Simulation summary

Crystal  Symmetry  Case  Method  E_surf [J/m²]
ordered SnSe₀.₅S₀.₅(101̄4)  R3m  -  r²SCAN+rVV10  0.29
LiSn₂Te₃(010)  Immm  -  r²SCAN+rVV10  0.37
YGa₂(112̄2)  P6/mmm  -  r²SCAN  1.25
CuMg₂AlS₄(010)  Pmn2₁  -  r²SCAN  0.61
cubic perovskite BaNbO3  Pm-3m  (211) surface  r²SCAN  1.49
YAuTe₂(010)  Cm  -  r²SCAN+rVV10  0.70
Ba₂RhPd(001)  Pmma  -  r²SCAN  0.30
Cd₄ZnBe₃S₈(010)  P1  -  r²SCAN+rVV10  0.59
Hf7AsO16  P1  (010) surface  r²SCAN  1.27
Mg₅Zn₂O₇(310)  Cmc2₁  -  r²SCAN  1.41
Zr₂O₃I₂(001)  C2/m  -  r²SCAN  0.03
Ba₆Pt₅Te₁₆(011)  C2/m  -  r²SCAN  0.34
Cr₂P₄O₁₃(110)  P2₁/c  -  r²SCAN+U  1.03
NiCo2Ta3Te6  P31m  (0001) surface  r²SCAN+rVV10  0.20
ordered RhIn₀.₈Al₀.₂(312̄)  C2/m  -  r²SCAN+rVV10  1.55
HgZn₂BeTe₄(101)  P4̄2m  -  r²SCAN+rVV10  0.39